Relaxed structures from a DFT study of cyclo[C(CH)CCHCHCH] adsorbed on Al-terminated Ni2Al3(10-11)

They can include metastable forms and reference structures, such as a clean host or a free molecule. Learned potentials proposed many of the starting structures, and made any amorphous part.

A slab (Al60C6H4Ni30), relaxed in rev-vdW-DF2 with the first 50 atoms held:
100
Lattice="11.7163 0 0 -5.5533 10.3166 0 0 0 27.5" pbc="T T F"
Al 5.361 1.13 6
Al 1.908 3.193 6
Al -1.546 5.256 6
Al 6.716 7.32 6
Al 3.262 9.383 6
Al 2.685 0.572 6.108
Al 8.154 1.882 6.054
Al -0.769 2.635 6.108
Al 4.7 3.946 6.054
Al 7.493 4.698 6.108
Al 1.246 6.009 6.054
Al 4.039 6.762 6.108
Al -2.208 8.072 6.054
Al 0.585 8.825 6.108
Al 6.055 10.136 6.054
Ni 9.837 0.777 7.418
Ni 6.383 2.841 7.418
Ni 2.929 4.904 7.418
Ni -0.524 6.967 7.418
Ni -3.978 9.031 7.418
Ni 7.162 0.221 7.528
Ni 3.708 2.284 7.528
Ni 0.254 4.348 7.528
Ni -3.2 6.411 7.528
Ni 5.063 8.474 7.528
Al 2.598 0.427 8.839
Al -0.856 2.49 8.839
Al 7.407 4.553 8.839
Al 3.953 6.617 8.839
Al 0.499 8.68 8.839
Al 5.391 1.179 8.892
Al 8.184 1.932 8.946
Al 1.937 3.243 8.892
Al 4.73 3.995 8.946
Al -1.517 5.306 8.892
Al 1.276 6.059 8.946
Al 6.746 7.369 8.892
Al -2.178 8.122 8.946
Al 3.292 9.433 8.892
Al 6.085 10.185 8.946
Ni 7.074 0.074 10.257
Ni 3.62 2.138 10.257
Ni 0.166 4.201 10.257
Ni -3.287 6.264 10.257
Ni 4.975 8.328 10.257
Ni 0.945 1.582 10.366
Ni 9.207 3.645 10.366
Ni 5.753 5.708 10.366
Ni 2.299 7.771 10.366
Ni -1.155 9.835 10.366
Al 8.093 1.784 11.612
Al 6.004 10.045 11.612
Al 2.609 0.445 11.66
Al -0.843 2.501 11.677
Al 4.667 3.874 11.654
Al 1.177 5.93 11.655
Al 3.973 6.631 11.723
Al -2.281 7.967 11.699
Al 0.502 8.68 11.723
Al 5.412 1.22 11.756
Al 1.971 3.294 11.758
Al 7.441 4.615 11.773
Al -1.503 5.333 11.823
Al 6.764 7.41 11.81
Al 3.31 9.459 11.757
Ni 0.839 1.424 13.138
Ni 9.098 3.412 13.1
Ni -1.249 9.687 13.148
Ni 9.89 0.82 13.218
Ni 6.42 2.892 13.249
Ni 2.195 7.579 13.195
Ni -3.921 9.166 13.159
Ni 2.967 4.999 13.275
Ni 5.705 5.524 13.311
Ni -0.567 7.06 13.378
Al 2.72 0.685 14.394
Al 8.018 1.589 14.382
Al -0.769 2.643 14.407
Al 4.505 3.646 14.421
Al 5.942 9.893 14.373
Al 5.367 1.094 14.464
Al 1.819 3.218 14.454
Al 1.068 5.795 14.451
Al 4.083 6.801 14.495
Al 0.631 8.875 14.482
Al 3.291 9.336 14.458
Al 7.467 4.509 14.636
Al -1.578 5.173 14.56
Al 6.747 7.362 14.576
Al -2.277 8.153 14.671
C -3.624 7.418 16.043
C 8.76 4.992 16.067
H 9.065 4.15 16.71
C -2.981 6.301 16.692
C -3.107 8.621 16.733
H -3.586 9.603 16.713
C -2.206 6.783 17.778
C -2.275 8.181 17.794
H -1.588 6.164 18.429
H -1.787 8.836 18.515

A slab (Al60C6H4Ni30), relaxed in rev-vdW-DF2 with the first 50 atoms held:
100
Lattice="11.7163 0 0 -5.5533 10.3166 0 0 0 27.5" pbc="T T F"
Al 5.361 1.13 6
Al 1.908 3.193 6
Al -1.546 5.256 6
Al 6.716 7.32 6
Al 3.262 9.383 6
Al 2.685 0.572 6.108
Al 8.154 1.882 6.054
Al -0.769 2.635 6.108
Al 4.7 3.946 6.054
Al 7.493 4.698 6.108
Al 1.246 6.009 6.054
Al 4.039 6.762 6.108
Al -2.208 8.072 6.054
Al 0.585 8.825 6.108
Al 6.055 10.136 6.054
Ni 9.837 0.777 7.418
Ni 6.383 2.841 7.418
Ni 2.929 4.904 7.418
Ni -0.524 6.967 7.418
Ni -3.978 9.031 7.418
Ni 7.162 0.221 7.528
Ni 3.708 2.284 7.528
Ni 0.254 4.348 7.528
Ni -3.2 6.411 7.528
Ni 5.063 8.474 7.528
Al 2.598 0.427 8.839
Al -0.856 2.49 8.839
Al 7.407 4.553 8.839
Al 3.953 6.617 8.839
Al 0.499 8.68 8.839
Al 5.391 1.179 8.892
Al 8.184 1.932 8.946
Al 1.937 3.243 8.892
Al 4.73 3.995 8.946
Al -1.517 5.306 8.892
Al 1.276 6.059 8.946
Al 6.746 7.369 8.892
Al -2.178 8.122 8.946
Al 3.292 9.433 8.892
Al 6.085 10.185 8.946
Ni 7.074 0.074 10.257
Ni 3.62 2.138 10.257
Ni 0.166 4.201 10.257
Ni -3.287 6.264 10.257
Ni 4.975 8.328 10.257
Ni 0.945 1.582 10.366
Ni 9.207 3.645 10.366
Ni 5.753 5.708 10.366
Ni 2.299 7.771 10.366
Ni -1.155 9.835 10.366
Al 1.189 5.908 11.612
Al -2.263 7.984 11.613
Al 2.609 0.444 11.661
Al 8.117 1.784 11.655
Al -0.857 2.493 11.723
Al 4.652 3.882 11.654
Al 7.41 4.577 11.723
Al 0.502 8.697 11.677
Al 5.997 10.021 11.699
Al 5.42 1.233 11.758
Al 1.963 3.279 11.756
Al -1.502 5.335 11.757
Al 3.991 6.676 11.773
Al 6.773 7.405 11.809
Al 3.309 9.457 11.824
Ni 0.859 1.428 13.149
Ni 2.146 7.564 13.1
Ni -1.243 9.667 13.138
Ni 9.087 3.462 13.195
Ni 2.957 4.959 13.248
Ni -0.512 7.034 13.219
Ni -3.886 9.145 13.16
Ni 6.449 2.918 13.275
Ni 5.613 5.577 13.31
Ni 9.939 0.783 13.38
Al 2.767 0.655 14.395
Al 4.529 3.631 14.42
Al 1.053 5.749 14.382
Al -2.367 7.857 14.374
Al 0.593 8.829 14.407
Al 5.425 1.064 14.455
Al 8.049 1.622 14.451
Al -0.747 2.698 14.483
Al 1.873 3.181 14.464
Al 7.507 4.755 14.495
Al -1.601 5.259 14.458
Al 3.885 6.647 14.635
Al 6.738 7.366 14.574
Al 3.204 9.314 14.562
Al 6.159 10.111 14.673
C 6.148 8.575 16.042
C 3.697 8.011 16.068
H 2.811 7.879 16.71
C 4.863 8.604 16.697
C -4.751 9.592 16.741
H -3.659 9.638 16.716
C 4.923 9.5 17.793
C 6.187 10.102 17.812
H 0.374 0.516 18.542
H 4.09 9.741 18.452

A slab (Al60C6H4Ni30), relaxed in rev-vdW-DF2 with the first 50 atoms held:
100
Lattice="11.7163 0 0 -5.5533 10.3166 0 0 0 27.5" pbc="T T F"
Al 5.361 1.13 6
Al 1.908 3.193 6
Al -1.546 5.256 6
Al 6.716 7.32 6
Al 3.262 9.383 6
Al 2.685 0.572 6.108
Al 8.154 1.882 6.054
Al -0.769 2.635 6.108
Al 4.7 3.946 6.054
Al 7.493 4.698 6.108
Al 1.246 6.009 6.054
Al 4.039 6.762 6.108
Al -2.208 8.072 6.054
Al 0.585 8.825 6.108
Al 6.055 10.136 6.054
Ni 9.837 0.777 7.418
Ni 6.383 2.841 7.418
Ni 2.929 4.904 7.418
Ni -0.524 6.967 7.418
Ni -3.978 9.031 7.418
Ni 7.162 0.221 7.528
Ni 3.708 2.284 7.528
Ni 0.254 4.348 7.528
Ni -3.2 6.411 7.528
Ni 5.063 8.474 7.528
Al 2.598 0.427 8.839
Al -0.856 2.49 8.839
Al 7.407 4.553 8.839
Al 3.953 6.617 8.839
Al 0.499 8.68 8.839
Al 5.391 1.179 8.892
Al 8.184 1.932 8.946
Al 1.937 3.243 8.892
Al 4.73 3.995 8.946
Al -1.517 5.306 8.892
Al 1.276 6.059 8.946
Al 6.746 7.369 8.892
Al -2.178 8.122 8.946
Al 3.292 9.433 8.892
Al 6.085 10.185 8.946
Ni 7.074 0.074 10.257
Ni 3.62 2.138 10.257
Ni 0.166 4.201 10.257
Ni -3.287 6.264 10.257
Ni 4.975 8.328 10.257
Ni 0.945 1.582 10.366
Ni 9.207 3.645 10.366
Ni 5.753 5.708 10.366
Ni 2.299 7.771 10.366
Ni -1.155 9.835 10.366
Al 8.103 1.792 11.612
Al 4.639 3.847 11.612
Al 2.601 0.427 11.723
Al -0.845 2.508 11.661
Al 7.419 4.564 11.677
Al 1.213 5.937 11.654
Al -2.277 7.993 11.655
Al 0.518 8.694 11.723
Al 5.981 10.03 11.699
Al 5.409 1.206 11.757
Al 1.957 3.283 11.756
Al -1.483 5.357 11.758
Al 3.986 6.678 11.773
Al 6.759 7.396 11.824
Al 3.31 9.474 11.809
Ni 0.85 1.433 13.149
Ni 9.101 3.487 13.138
Ni 5.643 5.476 13.101
Ni 9.894 0.913 13.159
Ni 6.436 2.884 13.218
Ni 2.965 4.955 13.248
Ni -1.259 9.642 13.195
Ni -0.488 7.062 13.274
Ni 2.25 7.586 13.31
Ni -4.022 9.123 13.38
Al 8.041 1.64 14.373
Al -0.735 2.748 14.395
Al 4.563 3.652 14.382
Al 7.493 4.707 14.407
Al 1.05 5.709 14.42
Al 2.73 0.621 14.482
Al 5.39 1.083 14.458
Al 1.913 3.157 14.464
Al -1.635 5.281 14.455
Al -2.387 7.857 14.451
Al 0.628 8.864 14.495
Al 4.011 6.572 14.636
Al 6.682 7.237 14.563
Al 3.291 9.425 14.573
Al 5.982 10.216 14.673
C 4.635 9.48 16.041
C 5.302 7.055 16.069
C 10.694 0.366 16.74
H 10.217 1.348 16.713
H 5.605 6.212 16.712
C 5.27 8.363 16.698
C 6.028 8.843 17.795
C 5.958 10.241 17.812
H 0.271 0.579 18.541
H 6.636 8.224 18.455

A slab (Al60C6H4Ni30), relaxed in rev-vdW-DF2 with the first 50 atoms held:
100
Lattice="11.7163 0 0 -5.5533 10.3166 0 0 0 27.5" pbc="T T F"
Al 5.361 1.13 6
Al 1.908 3.193 6
Al -1.546 5.256 6
Al 6.716 7.32 6
Al 3.262 9.383 6
Al 2.685 0.572 6.108
Al 8.154 1.882 6.054
Al -0.769 2.635 6.108
Al 4.7 3.946 6.054
Al 7.493 4.698 6.108
Al 1.246 6.009 6.054
Al 4.039 6.762 6.108
Al -2.208 8.072 6.054
Al 0.585 8.825 6.108
Al 6.055 10.136 6.054
Ni 9.837 0.777 7.418
Ni 6.383 2.841 7.418
Ni 2.929 4.904 7.418
Ni -0.524 6.967 7.418
Ni -3.978 9.031 7.418
Ni 7.162 0.221 7.528
Ni 3.708 2.284 7.528
Ni 0.254 4.348 7.528
Ni -3.2 6.411 7.528
Ni 5.063 8.474 7.528
Al 2.598 0.427 8.839
Al -0.856 2.49 8.839
Al 7.407 4.553 8.839
Al 3.953 6.617 8.839
Al 0.499 8.68 8.839
Al 5.391 1.179 8.892
Al 8.184 1.932 8.946
Al 1.937 3.243 8.892
Al 4.73 3.995 8.946
Al -1.517 5.306 8.892
Al 1.276 6.059 8.946
Al 6.746 7.369 8.892
Al -2.178 8.122 8.946
Al 3.292 9.433 8.892
Al 6.085 10.185 8.946
Ni 7.074 0.074 10.257
Ni 3.62 2.138 10.257
Ni 0.166 4.201 10.257
Ni -3.287 6.264 10.257
Ni 4.975 8.328 10.257
Ni 0.945 1.582 10.366
Ni 9.207 3.645 10.366
Ni 5.753 5.708 10.366
Ni 2.299 7.771 10.366
Ni -1.155 9.835 10.366
Al 4.652 3.88 11.639
Al 2.604 0.435 11.726
Al 8.105 1.799 11.658
Al -0.822 2.523 11.744
Al 7.422 4.577 11.71
Al -1.508 5.363 11.747
Al 1.175 5.885 11.698
Al 3.984 6.643 11.721
Al 6.797 7.436 11.714
Al -2.244 7.997 11.656
Al 0.505 8.738 11.735
Al 3.345 9.49 11.692
Al 6.01 10.049 11.711
Al 5.401 1.237 11.771
Al 1.978 3.272 11.788
Ni 2.196 7.621 12.996
Ni 9.129 3.462 13.179
Ni 5.658 5.509 13.226
Ni -0.438 7.035 13.219
Ni 9.906 0.829 13.26
Ni 0.835 1.418 13.254
Ni 6.44 2.943 13.271
Ni 2.925 5.033 13.337
Ni -3.946 9.154 13.346
Ni -1.264 9.66 13.254
Al 6.816 7.261 14.35
Al 3.178 9.368 14.294
Al 4.442 3.577 14.371
Al 7.626 4.77 14.448
Al -1.321 5.176 14.41
Al -2.316 7.762 14.405
Al 2.781 0.785 14.455
Al 5.46 1.066 14.462
Al 8.044 1.648 14.455
Al 1.673 3.374 14.472
Al 4.081 6.772 14.466
Al -0.838 2.575 14.577
Al 0.594 8.775 14.599
Al 5.908 9.99 14.7
Al 1.299 6.228 14.83
C 4.002 8.17 15.861
C 1.451 7.768 16.219
C 5.042 9.056 16.49
C 2.75 8.383 16.554
H 5.984 8.576 16.806
H 0.762 7.795 17.081
C 4.332 9.76 17.547
C 3.009 9.378 17.577
H 10.348 0.162 18.225
H 2.252 9.76 18.262

A slab (Al60C6H4Ni30), relaxed in rev-vdW-DF2 with the first 50 atoms held:
100
Lattice="11.7163 0 0 -5.5533 10.3166 0 0 0 27.5" pbc="T T F"
Al 5.361 1.13 6
Al 1.908 3.193 6
Al -1.546 5.256 6
Al 6.716 7.32 6
Al 3.262 9.383 6
Al 2.685 0.572 6.108
Al 8.154 1.882 6.054
Al -0.769 2.635 6.108
Al 4.7 3.946 6.054
Al 7.493 4.698 6.108
Al 1.246 6.009 6.054
Al 4.039 6.762 6.108
Al -2.208 8.072 6.054
Al 0.585 8.825 6.108
Al 6.055 10.136 6.054
Ni 9.837 0.777 7.418
Ni 6.383 2.841 7.418
Ni 2.929 4.904 7.418
Ni -0.524 6.967 7.418
Ni -3.978 9.031 7.418
Ni 7.162 0.221 7.528
Ni 3.708 2.284 7.528
Ni 0.254 4.348 7.528
Ni -3.2 6.411 7.528
Ni 5.063 8.474 7.528
Al 2.598 0.427 8.839
Al -0.856 2.49 8.839
Al 7.407 4.553 8.839
Al 3.953 6.617 8.839
Al 0.499 8.68 8.839
Al 5.391 1.179 8.892
Al 8.184 1.932 8.946
Al 1.937 3.243 8.892
Al 4.73 3.995 8.946
Al -1.517 5.306 8.892
Al 1.276 6.059 8.946
Al 6.746 7.369 8.892
Al -2.178 8.122 8.946
Al 3.292 9.433 8.892
Al 6.085 10.185 8.946
Ni 7.074 0.074 10.257
Ni 3.62 2.138 10.257
Ni 0.166 4.201 10.257
Ni -3.287 6.264 10.257
Ni 4.975 8.328 10.257
Ni 0.945 1.582 10.366
Ni 9.207 3.645 10.366
Ni 5.753 5.708 10.366
Ni 2.299 7.771 10.366
Ni -1.155 9.835 10.366
Al -2.262 7.97 11.615
Al 6.004 10.046 11.614
Al 2.602 0.443 11.677
Al 8.098 1.774 11.688
Al -0.839 2.518 11.673
Al 4.664 3.845 11.651
Al 7.408 4.555 11.723
Al 1.197 5.945 11.654
Al 3.958 6.645 11.725
Al 5.403 1.196 11.835
Al 1.969 3.297 11.754
Al -1.493 5.337 11.762
Al 6.762 7.398 11.758
Al 0.534 8.736 11.767
Al 3.316 9.472 11.807
Ni 0.861 1.414 13.141
Ni -1.309 9.627 13.105
Ni 9.942 0.887 13.157
Ni 9.118 3.48 13.181
Ni 5.633 5.521 13.194
Ni -0.495 7.021 13.247
Ni -3.959 9.097 13.22
Ni 2.99 4.987 13.266
Ni 2.162 7.642 13.306
Ni 6.463 2.852 13.352
Al 2.706 0.585 14.409
Al -0.694 2.7 14.421
Al 1.954 3.14 14.449
Al 4.577 3.683 14.443
Al 1.078 5.704 14.424
Al -2.398 7.81 14.386
Al 5.914 9.925 14.384
Al 7.513 4.756 14.479
Al -1.575 5.24 14.472
Al 4.051 6.805 14.503
Al 6.663 7.32 14.456
Al 5.303 1.066 14.598
Al 8.182 1.767 14.578
Al 0.44 8.735 14.612
Al 3.32 9.406 14.568
C 8.305 0.386 16.027
C 0.305 10.09 16.083
H -0.57 9.886 16.724
C 7.082 0.118 16.78
H 10.368 0.956 16.837
C 9.321 0.719 17.036
C 7.362 0.283 18.141
C 8.728 0.654 18.29
H 6.647 0.15 18.954
H 9.231 0.847 19.236
